DFT results

Calculations on a Ga atom (bonded to 4 O; 2.66 Å from the defect) (the lower in coupling of 2 such) at an O vacancy with two H 2.7 and 4.2 Å away (charge +2; as one H on metal and a hydroxyl; the missing O was bonded to 3 Ga; the metals nearest to the vacant site are Ga at 2.0 Å, Ga at 2.1 Å, Ga at 2.4 Å, Ga at 2.8 Å and Ga at 3.4 Å) in amorphous gallium-zinc oxide (5:1 Ga:Zn) with HSE06 on r2SCAN geometries (remark: such values missed their lab check; a learned potential made the glass) yield a C_Q(⁷¹Ga) of 20.3 MHz. Calculations on a Ga atom (bonded to 4 O; 3.40 Å from the defect) (the higher in coupling of 2 such) at an O vacancy holding one H (charge -1; as H on metal; the missing O was bonded to 2 In, 1 Ga and 1 Zn; nearest metals In at 2.1 Å, Zn at 2.1 Å, Ga at 2.3 Å, In at 2.9 Å and Ga at 3.4 Å) in a-InGaZnO (In:Ga:Zn = 2:3:1) with HSE06 on r2SCAN geometries (remark: such values missed their lab check; a learned potential made the glass; it may ionize in a larger cell; metals trap two of the electrons, and in HSE06 such forms are almost never as stable as charge +1) yield a C_Q(⁷¹Ga) of 11.7 MHz. Calculations on a Ga atom (bonded to 4 O; 3.28 Å from the defect) at interstitial H (charge -1; as H on metal; nearest metals Ga at 1.7 Å, In at 1.8 Å, Ga at 2.7 Å, In at 3.1 Å and Ga at 3.3 Å) in amorphous indium-gallium oxide (1:1 In:Ga) with HSE06 on r2SCAN geometries (remark: such values missed their lab check; a learned potential made the glass; usually not the lowest form at this charge; includes a lasting rearrangement of the glass) yield a C_Q(⁷¹Ga) of -14.3 MHz. With LAK on r2SCAN geometries, we obtain for a Ga atom (bonded to 4 O; 3.89 Å from the defect) (the lower in coupling of 2 such) at an O vacancy holding one H (charge +1; as H on metal; the missing O was bonded to 1 In and 2 Zn; nearest metals Zn at 1.9 Å, Zn at 1.9 Å, In at 2.8 Å, Ga at 3.2 Å and Ga at 3.4 Å) in a-InGaZnO (In:Ga:Zn = 1:1:2) (remark: such values missed their lab check; a learned potential made the glass; the sign means little, as η is near 1) a C_Q(⁷¹Ga) of -18.2 MHz. With r²SCAN, we obtain for a Ga atom (bonded to 4 O; 3.25 Å from the defect) at an O vacancy (charge +2; the missing O was bonded to 2 Ga and 1 Zn; nearest metals Zn at 2.2 Å, Ga at 2.7 Å, Ga at 3.3 Å, Ga at 3.5 Å and Zn at 3.5 Å) in amorphous gallium-zinc oxide (2:1 Ga:Zn) (remark: such values missed their lab check; a learned potential made the glass) a C_Q(⁷¹Ga) of 18.1 MHz and a quadrupolar asymmetry of 0.68. Calculations on a Ga atom (bonded to 4 O; 3.79 Å from the defect) at an O vacancy (charge 0; the missing O was bonded to 2 In and 2 Ga; nearest metals Ga at 1.5 Å, In at 1.8 Å, In at 2.2 Å, Ga at 2.5 Å and Ga at 3.7 Å) in amorphous In-Ga oxide (In:Ga = 1:2) with HSE06 on r2SCAN geometries (remark: such values missed their lab check; a learned potential made the glass; the sign means little, as η is near 1) yield a C_Q(⁷¹Ga) of -15.4 MHz. With r²SCAN, we obtain for a Ga atom (bonded to 4 O; 3.68 Å from the defect) at an O vacancy holding two H (charge 0; as two H on metals; the missing O was bonded to 3 Ga; nearest metals Ga at 2.1 Å, Ga at 2.3 Å, Ga at 2.9 Å, Zn at 3.0 Å and Ga at 3.2 Å) in amorphous In-Ga-Zn oxide (In:Ga:Zn = 1:4:1) (remark: such values missed their lab check; a learned potential made the glass; includes a lasting rearrangement of the glass) a C_Q(⁷¹Ga) of -13.5 MHz and a quadrupolar asymmetry of 0.85. Calculations on a Ga atom (bonded to 5 O; 3.46 Å from the defect) at interstitial H (charge -1; as H on metal; nearest metals Ga at 1.5 Å, Ga at 2.7 Å, Ga at 2.8 Å, Ga at 2.9 Å and Ga at 3.1 Å) in amorphous indium-gallium oxide (1:5 In:Ga) with HSE06 on r2SCAN geometries (remark: such values missed their lab check; a learned potential made the glass; usually not the lowest form at this charge) yield a C_Q(⁷¹Ga) of -19.0 MHz. Calculations on a Ga atom (bonded to 4 O; 2.86 Å from the defect) at interstitial H (charge -1; as a hydroxyl; nearest metals In at 2.5 Å, In at 2.7 Å, In at 2.8 Å, Ga at 2.8 Å and Ga at 2.9 Å) in a-InGaZnO (In:Ga:Zn = 10:1:1) with r²SCAN (remark: such values missed their lab check; a learned potential made the glass; it may ionize in a larger cell; metals trap two of the electrons, and in HSE06 such forms are almost never as stable as charge +1) yield a C_Q(⁷¹Ga) of 16.2 MHz and a quadrupolar asymmetry of 0.51. With LAK on r2SCAN geometries, we obtain for a Ga atom (bonded to 4 O; 3.09 Å from the defect) at an O vacancy with one H 2.1 Å away (charge -1; as H on metal; the missing O was bonded to 1 In, 1 Ga and 1 Zn; the metals nearest to the vacant site are Zn at 1.5 Å, Ga at 1.6 Å, In at 2.4 Å, Ga at 3.1 Å and Zn at 3.3 Å) in a-InGaZnO (In:Ga:Zn = 1:3:2) (remark: such values missed their lab check; a learned potential made the glass; the structure isn't a minimum in HSE06; metals trap two of the electrons, and in HSE06 such forms are almost never as stable as charge +1) a C_Q(⁷¹Ga) of 16.1 MHz. Calculations on a Ga atom (bonded to 4 O at 1.83 to 1.86 Å) (the 3rd highest in coupling of 3 such) in amorphous gallium-zinc oxide (1:2 Ga:Zn) (pristine, quenched model 4) with LAK on r2SCAN geometries (remark: such values missed their lab check; a learned potential made the glass) yield a C_Q(⁷¹Ga) of -7.8 MHz. With LAK on r2SCAN geometries, we obtain for a Ga atom (bonded to 4 O; to 5 O without the defect; 2.38 Å from the defect) at interstitial H (charge +1; as a hydroxyl; nearest metals Ga at 2.3 Å, Ga at 2.4 Å, In at 2.8 Å, Ga at 2.9 Å and In at 3.0 Å) in a-InGaZnO (In:Ga:Zn = 1:2:1) (remark: such values missed their lab check; a learned potential made the glass; includes a lasting rearrangement of the glass) a C_Q(⁷¹Ga) of 9.8 MHz. Calculations on a Ga atom (with a share of the trapped electrons; neighbours O at 1.87, 1.87 and 1.92 Å; nearest metal Ga at 2.33 Å; 2.49 Å from the defect) at interstitial H (charge -1; as a hydroxyl; nearest metals Ga at 2.5 Å, Ga at 2.5 Å, Ga at 2.8 Å, Ga at 2.9 Å and Ga at 3.1 Å) in amorphous-phase Ga2O3 with HSE06 on r2SCAN geometries (remark: such values missed their lab check; a learned potential made the glass; metals trap two of the electrons) yield a C_Q(⁷¹Ga) of -25.2 MHz and a quadrupolar asymmetry of 0.37. Calculations on a Ga atom (bonded to 4 O; 3.30 Å from the defect) at an O vacancy (charge +2; the missing O was bonded to 2 Ga and 2 Zn; nearest metals Ga at 1.7 Å, Zn at 2.1 Å, Ga at 2.5 Å, Zn at 2.7 Å and Ga at 3.1 Å) in low-density amorphous structure of InGaZnO4 at 4.75 grams per cubic centimetre with r²SCAN (remark: such values missed their lab check; a learned potential made the glass; includes a lasting rearrangement of the glass) yield a C_Q(⁷¹Ga) of 26.4 MHz and a quadrupolar asymmetry of 0.64. Calculations on a Ga atom (bonded to 4 O at 1.85 to 1.90 Å) in a-InGaZnO (In:Ga:Zn = 3:2:1) (pristine, quenched model 4) with LAK on r2SCAN geometries (remark: such values missed their lab check; a learned potential made the glass) yield a C_Q(⁷¹Ga) of 14.9 MHz. With LAK on r2SCAN geometries, we obtain for a Ga atom (bonded to 4 O; 3.29 Å from the defect) at an O vacancy holding two H (charge +2; as one H on metal and a hydroxyl; the missing O was bonded to 1 Ga and 3 Zn; nearest metals Ga at 1.6 Å, Zn at 2.1 Å, Zn at 2.1 Å, Zn at 2.6 Å and In at 3.4 Å) in a-InGaZnO (In:Ga:Zn = 1:3:6) (remark: such values missed their lab check; a learned potential made the glass; the sign means little, as η is near 1) a C_Q(⁷¹Ga) of -12.8 MHz. Calculations on a Ga atom (bonded to 5 O at 1.88 to 2.10 Å) (the lower in coupling of 2 such) in a-InGaZnO (In:Ga:Zn = 2:1:1) (pristine, quenched model 8) with r2SCAN with semicore states (remark: such values missed their lab check; a learned potential made the glass) yield a C_Q(⁷¹Ga) of -20.2 MHz. Calculations on a Ga atom (bonded to 5 O; to 4 O without the defect; 2.39 Å from the defect) at an O vacancy (charge +2; the missing O was bonded to 1 Ga and 2 Zn; nearest metals Zn at 1.9 Å, Ga at 2.4 Å, Zn at 2.4 Å, Ga at 2.7 Å and Zn at 2.8 Å) in amorphous Ga-Zn oxide (Ga:Zn = 1:1) with LAK on r2SCAN geometries (remark: such values missed their lab check; a learned potential made the glass) yield a C_Q(⁷¹Ga) of -24.2 MHz. Calculations on a Ga atom (bonded to 4 O; to 5 O without the defect; 2.68 Å from the defect) at interstitial H (charge +1; as a hydroxyl; nearest metals Ga at 2.5 Å, In at 2.5 Å, Ga at 2.7 Å, In at 2.7 Å and Ga at 3.0 Å) in amorphous indium-gallium oxide (3:1 In:Ga) with HSE06 on r2SCAN geometries (remark: such values missed their lab check; a learned potential made the glass; includes a lasting rearrangement of the glass) yield a C_Q(⁷¹Ga) of 20.1 MHz.